Computed values

We ran rev-vdW-DF2 on the reaction Ti(NH2)* → Ti(NH)* + H* on N/Ti-terminated TiN(100) (remark: the barrier may be too low, as DFT didn't follow the whole path) and found that its TS N···H distance (bond cleavage) is 1.41 Å, its TS imaginary mode frequency with a frozen slab (absolute value) is 1235 cm-1, its net Bader charge on the adsorbate in the activated complex is 0.10 e and its ZPE correction to the forward barrier is -0.15 eV.

We ran rev-vdW-DF2 on the formation of Ta(HCl)NCl3* from Ta(NH)Cl4* on the N-terminated (10-11) facet of ε-phase TaN (remark: the barrier may be too low, as DFT didn't follow the whole path; the barrier may be far too high, as the path may not begin at the reactant's lowest pose) and found that its TS N···H distance (bond cleavage) is 2.74 Å, its Cl···H distance in the TS geometry (bond making) is 1.30 Å, its TS imaginary mode frequency with a frozen slab (absolute value) is 68 cm-1, its net Bader charge on the adsorbate in the activated complex is -1.08 e and its ZPE correction to the forward barrier is -0.09 eV.

When the H-transfer step from adsorbed NH3 to the Mo(321) surface, NH3* → NH2* + H* is calculated with rev-vdW-DF2, the TS N···H distance (bond cleavage) is 1.37 Å, the TS imaginary mode frequency with a frozen slab (absolute value) is 1254 cm-1, the net Bader charge on the adsorbate in the activated complex is -0.28 e and the ZPE correction to the forward barrier is -0.16 eV.